Simulation summary

r²SCAN run on MnRh4Al5 [P4/mmm, No. 123] finished: mean atoms-in-molecules (AIM) charge on Mn = -0.62 e, mean atoms-in-molecules (AIM) charge on Rh = -2.14 e, mean atoms-in-molecules (AIM) charge on Al = 1.84 e
r²SCAN run on SrRuO4F [C2/m] finished: mean atoms-in-molecules (AIM) charge on Sr = 1.72 e, mean atoms-in-molecules (AIM) charge on Ru = 2.34 e, mean atoms-in-molecules (AIM) charge on O = -0.81 e, mean atoms-in-molecules (AIM) charge on F = -0.81 e
r²SCAN+rVV10 run on Ba6Au2HI3 [C2/m, No. 12] finished: mean atoms-in-molecules (AIM) charge on Ba = 1.20 e, mean atoms-in-molecules (AIM) charge on Au = -1.87 e, mean atoms-in-molecules (AIM) charge on H = -0.84 e, mean atoms-in-molecules (AIM) charge on I = -0.88 e
r²SCAN run on Fr2CdH4 [Pnma, No. 62] finished: mean atoms-in-molecules (AIM) charge on Fr = 0.80 e, mean atoms-in-molecules (AIM) charge on Cd = 0.50 e, mean atoms-in-molecules (AIM) charge on H = -0.53 e
r²SCAN+U run on LiCdWF8 [I-4, No. 82] finished: mean atoms-in-molecules (AIM) charge on Li = 0.92 e, mean atoms-in-molecules (AIM) charge on Cd = 1.56 e, mean atoms-in-molecules (AIM) charge on W = 3.19 e, mean atoms-in-molecules (AIM) charge on F = -0.71 e
r²SCAN run on Ca2Pt2Sn [Immm, No. 71] finished: mean atoms-in-molecules (AIM) charge on Ca = 1.40 e, mean atoms-in-molecules (AIM) charge on Pt = -1.35 e, mean atoms-in-molecules (AIM) charge on Sn = -0.10 e
r²SCAN+U run on Sr3MgMn2O7 [Pmm2, No. 25] finished: mean atoms-in-molecules (AIM) charge on Sr = 1.58 e, mean atoms-in-molecules (AIM) charge on Mg = 1.74 e, mean atoms-in-molecules (AIM) charge on Mn = 1.73 e, mean atoms-in-molecules (AIM) charge on O = -1.42 e
r²SCAN run on Zr2Ni9Sb [P4/mmm] finished: mean atoms-in-molecules (AIM) charge on Zr = 1.58 e, mean atoms-in-molecules (AIM) charge on Ni = -0.38 e, mean atoms-in-molecules (AIM) charge on Sb = 0.25 e
r²SCAN run on Sr2Pd3AuZn4 [P-4m2, No. 115] finished: mean atoms-in-molecules (AIM) charge on Sr = 1.43 e, mean atoms-in-molecules (AIM) charge on Pd = -0.87 e, mean atoms-in-molecules (AIM) charge on Au = -0.86 e, mean atoms-in-molecules (AIM) charge on Zn = 0.15 e
r²SCAN run on Ba3Sc2NbO9 [P-3m1, No. 164] finished: mean atoms-in-molecules (AIM) charge on Ba = 1.58 e, mean atoms-in-molecules (AIM) charge on Sc = 2.09 e, mean atoms-in-molecules (AIM) charge on Nb = 2.84 e, mean atoms-in-molecules (AIM) charge on O = -1.31 e
r²SCAN run on AgBi3O2(PO4)2 [P1, No. 1] finished: mean atoms-in-molecules (AIM) charge on Ag = 0.71 e, mean atoms-in-molecules (AIM) charge on Bi = 2.05 e, mean atoms-in-molecules (AIM) charge on P = 3.86 e, mean atoms-in-molecules (AIM) charge on O = -1.46 e
r²SCAN run on MgPd6Pt5 [Cmmm] finished: mean atoms-in-molecules (AIM) charge on Mg = 1.64 e, mean atoms-in-molecules (AIM) charge on Pd = -0.04 e, mean atoms-in-molecules (AIM) charge on Pt = -0.28 e
r²SCAN+rVV10 run on Ba2FeS3 [Pnma, No. 62] finished: mean atoms-in-molecules (AIM) charge on Ba = 1.46 e, mean atoms-in-molecules (AIM) charge on Fe = 0.95 e, mean atoms-in-molecules (AIM) charge on S = -1.29 e
r²SCAN run on RbPtF6 [P-1, No. 2] finished: mean atoms-in-molecules (AIM) charge on Rb = 0.94 e, mean atoms-in-molecules (AIM) charge on Pt = 2.31 e, mean atoms-in-molecules (AIM) charge on F = -0.54 e
r²SCAN+rVV10 run on FrHgI3 [C2/m, No. 12] finished: mean atoms-in-molecules (AIM) charge on Fr = 0.84 e, mean atoms-in-molecules (AIM) charge on Hg = 0.42 e, mean atoms-in-molecules (AIM) charge on I = -0.42 e
r²SCAN+U run on MgNi2O4 [Cm] finished: mean atoms-in-molecules (AIM) charge on Mg = 1.75 e, mean atoms-in-molecules (AIM) charge on Ni = 1.46 e, mean atoms-in-molecules (AIM) charge on O = -1.16 e
r²SCAN+rVV10 run on Zr4SnSe8 [R-3m, No. 166] finished: mean atoms-in-molecules (AIM) charge on Zr = 1.90 e, mean atoms-in-molecules (AIM) charge on Sn = 1.15 e, mean atoms-in-molecules (AIM) charge on Se = -1.10 e
r²SCAN+U run on BaTi3(BO3)4 [C2, No. 5] finished: mean atoms-in-molecules (AIM) charge on Ba = 1.63 e, mean atoms-in-molecules (AIM) charge on Ti = 2.24 e, mean atoms-in-molecules (AIM) charge on B = 2.42 e, mean atoms-in-molecules (AIM) charge on O = -1.50 e
r²SCAN+rVV10 run on C6H4O2NBr [P-1, No. 2] finished: mean atoms-in-molecules (AIM) charge on C = 0.03 e, mean atoms-in-molecules (AIM) charge on H = 0.12 e, mean atoms-in-molecules (AIM) charge on O = -0.50 e, mean atoms-in-molecules (AIM) charge on N = 0.35 e, mean atoms-in-molecules (AIM) charge on Br = -0.03 e
r²SCAN run on Y2Pd2Ag [P4/mbm, No. 127] finished: mean atoms-in-molecules (AIM) charge on Y = 1.72 e, mean atoms-in-molecules (AIM) charge on Pd = -1.40 e, mean atoms-in-molecules (AIM) charge on Ag = -0.65 e
r²SCAN run on UGa2 [P6/mmm, No. 191] finished: mean atoms-in-molecules (AIM) charge on U = 1.37 e, mean atoms-in-molecules (AIM) charge on Ga = -0.69 e
r²SCAN run on ScMn2BC [Cmcm, No. 63] finished: mean atoms-in-molecules (AIM) charge on Sc = 1.72 e, mean atoms-in-molecules (AIM) charge on Mn = 0.46 e, mean atoms-in-molecules (AIM) charge on B = -1.03 e, mean atoms-in-molecules (AIM) charge on C = -1.61 e
r²SCAN run on Mg3TcH7 [P63/mmc, No. 194] finished: mean atoms-in-molecules (AIM) charge on Mg = 1.67 e, mean atoms-in-molecules (AIM) charge on Tc = -0.39 e, mean atoms-in-molecules (AIM) charge on H = -0.66 e
r²SCAN+rVV10 run on MgIn12Bi6 [R-3m] finished: mean atoms-in-molecules (AIM) charge on Mg = 1.50 e, mean atoms-in-molecules (AIM) charge on In = 0.09 e, mean atoms-in-molecules (AIM) charge on Bi = -0.43 e
r²SCAN+U run on CoF2 [Pnma, No. 62] finished: mean atoms-in-molecules (AIM) charge on Co = 1.55 e, mean atoms-in-molecules (AIM) charge on F = -0.78 e
r²SCAN run on Y5CSe4 [I4/m] finished: mean atoms-in-molecules (AIM) charge on Y = 1.73 e, mean atoms-in-molecules (AIM) charge on C = -2.42 e, mean atoms-in-molecules (AIM) charge on Se = -1.56 e
r²SCAN run on Ba2AgAu6Sn [C2/m, No. 12] finished: mean atoms-in-molecules (AIM) charge on Ba = 1.42 e, mean atoms-in-molecules (AIM) charge on Ag = 0.01 e, mean atoms-in-molecules (AIM) charge on Au = -0.55 e, mean atoms-in-molecules (AIM) charge on Sn = 0.43 e
r²SCAN+rVV10 run on LiInBr4 [P-42c, No. 112] finished: mean atoms-in-molecules (AIM) charge on Li = 0.89 e, mean atoms-in-molecules (AIM) charge on In = 1.46 e, mean atoms-in-molecules (AIM) charge on Br = -0.59 e
r²SCAN run on Sc2CuIn [P4/mmm, No. 123] finished: mean atoms-in-molecules (AIM) charge on Sc = 1.44 e, mean atoms-in-molecules (AIM) charge on Cu = -1.58 e, mean atoms-in-molecules (AIM) charge on In = -1.29 e
r²SCAN run on LaY3O6 [Ia-3, No. 206] finished: mean atoms-in-molecules (AIM) charge on La = 2.10 e, mean atoms-in-molecules (AIM) charge on Y = 2.21 e, mean atoms-in-molecules (AIM) charge on O = -1.45 e
r²SCAN+U run on BaMo2O3(PO4)(P2O7) [Cc, No. 9] finished: mean atoms-in-molecules (AIM) charge on Ba = 1.74 e, mean atoms-in-molecules (AIM) charge on Mo = 2.85 e, mean atoms-in-molecules (AIM) charge on P = 3.90 e, mean atoms-in-molecules (AIM) charge on O = -1.37 e
r²SCAN run on LiSrSnN [I4mm] finished: mean atoms-in-molecules (AIM) charge on Li = 0.86 e, mean atoms-in-molecules (AIM) charge on Sr = 1.42 e, mean atoms-in-molecules (AIM) charge on Sn = -0.46 e, mean atoms-in-molecules (AIM) charge on N = -1.82 e